Calculated properties

α-cristobalite SiO2(101) slab with single (Q3) silanols at a coverage of 4.9 nm⁻², O atom (in C4H12NO3Si; bonded to H and O; donating an H bond to O) of the adsorbed product of the step O-SiMe2(NMe2)* + O3 → O-SiMe(NMe2)(CH2-OOOH)* (earlier: SiMe2(NMe2)2 binds at O-H and loses NMe2 as HNMe2), areal coverage of 0.61 per square nanometer
functional: r2SCAN ΔSCF on r2SCAN+rVV10 geometries
remark: its lab check passed, but had no case like this; the product may have lower forms; less sure, as electrons probably drifted into a level that the hole pulls down
O 1s binding energy (referenced to the vacuum level of the adsorbate-free surface, calibrated to one measured line): 539.54 eV
O 1s binding energy shift relative to the substrate peak: 1.56 eV
final-state (screening) contribution to the O 1s binding energy shift from the substrate line: -0.08 eV

a-InGaZnO4 obtained at a quenching rate of 3 K ps⁻¹, H atom (neighbours In at 1.89 Å (which has 5 O), In at 2.04 Å (5 O); nearest O at 2.42 and 2.49 Å) at interstitial H (charge -1; as H on metal; nearest metals In at 1.9 Å, In at 2.0 Å, Ga at 2.7 Å, Ga at 2.8 Å and Zn at 3.0 Å)
functional: HSE06 on r2SCAN geometries
remark: such values missed their lab check, which had only other elements; a learned potential made the glass; usually not the lowest form at this charge
quadrupolar coupling C_Q(²H): 0.036 MHz
η (EFG): 0.68

gas-phase reaction Sr(NEt2)2 → Sr(NHEt)(NEt2) + C2H4
functional: CCSD(T)//PBE0-D3(BJ)
remark: not checked against measurements
ΔrH(298 K): 82.6 kJ/mol

PdAl [P213], (210) surface, outer planes as cut: Pd/Al/Al/Pd at depths of 0.0/0.1/0.2/0.3 Å
functional: RPBE//rev-vdW-DF2
remark: not checked against measurements
vacuum work function: 4.22 eV

CuH + F⁺ + 2e⁻ channel in the electron ionization of gas-phase CuHF
functional: ωB97M-V//ωB97X-D3(BJ)
remark: not checked against measurements
thermochemical threshold Eth(0 K): 20.77 eV

hydroxylated (001) surface of monoclinic HfO2 with 7.6 bridging OH groups per nm², surface O atom (bonded to 2 Hf, and to Ta of the adsorbate; 0.1 Å above the adsorbate-free surface's top heavy atom; one of 2 alike) beside the adsorbed product of the step O-H* + TaCl5 → O-TaCl4* + HCl, areal coverage of 0.95 per square nanometer
functional: PBEsol ΔSCF on r2SCAN+rVV10 geometries
remark: its lab check passed, but had no case like this; the product may have lower forms
O 1s binding energy (referenced to the vacuum level of the adsorbate-free surface, calibrated to one measured line): 535.62 eV
O 1s binding energy shift relative to the substrate peak: 0.22 eV

amorphous Ga2O3, Ga atom (neighbours O at 1.90, 1.93, 1.99, 2.04, 2.07 and 2.20 Å; nearest metal Ga at 2.80 Å), pristine structure from quench run 4
functional: LAK ΔSCF on r2SCAN geometries
remark: not checked against measurements; a learned potential made the glass
Ga 2p BE shift vs. mean Ga BE of the defect-free film: -0.08 eV

M-phase (P21/c) ZrO2 (-101) film with 8 layers of metal ions and vacuum on both sides, in-plane lattice: relaxed, reference area: as cut, surfaces: bare
functional: HSE06 on r2SCAN+rVV10 geometries
remark: not checked against measurements; the k-mesh can miss a band edge
EA (bulk band edge, mean of both faces): 2.27 eV

GeF4⁻ + H2O⁺ ion-pair channel of gas-phase GeF4(OH2) under electron impact
functional: ωB97M-V//ωB97X-D3(BJ)
remark: not checked against measurements
thermochemical threshold Eth(0 K): 11.29 eV

gas-phase reaction B(OEt)3 → B(OEt)2 + OEt
functional: PBE0-D3(BJ)
remark: not checked against measurements
bond dissociation enthalpy at 298 K: 535.7 kJ/mol
reaction entropy change at 298 K, 1 bar: 220 J/(mol K)

(001)-oriented polar orthorhombic Hf0.5Zr0.5O2 (space group Pca2_1) between short-circuited (111)-oriented platinum electrodes, 8 cation planes thick, ordered alloy, fcc Pt strained to fit the film, abrupt single-domain model, polarization counted from cubic fluorite, polarized from bottom to top, with one O moved from the film's outermost layer into the electrode at the bottom interface, one per 53 Å², neutral cell
functional: RPBE on r2SCAN+rVV10 geometries
remark: not checked against measurements; the electrode is strained by up to 5.7%; an electrode reconstructed; an unfinished lab check has two electrodes in the wrong order
O transfer energy from the film into the electrode: 3.09 eV

ordinary Si–Si bond with additional H in the vicinity of the interface of SiO2 with (001) silicon (model 3), 1.6 Å from interface 1 on the Si side
functional: hybrid DFT (HSE06)
remark: one site in one model; the defect moves or rebonds away from this site
total spin magnetic moment (q = +1): 0.00 μB
shortest bond length of the H atom, to Si, charge state +1: 1.477 angstrom
IAO partial charge on H (charge state +1): -0.08 e